| Compound | Space group | Method | Cell volume per atom [A^3/atom] |
|---|---|---|---|
| C$_{10}$H$_{20}$Cl$_2$CuN$_4$O$_{10}$ | P-1 | r2SCAN+rVV10 | 9.1 |
| Ag$_2$Ca$_5$Si$_2$ | Cmce | DFT-r2SCAN | 26.6 |
| Rb$_2$AsCl$_5$ | I4mm | r2SCAN+rVV10 | 29.9 |
| RuSrRbO$_3$ | C2/m | DFT-r2SCAN | 17.2 |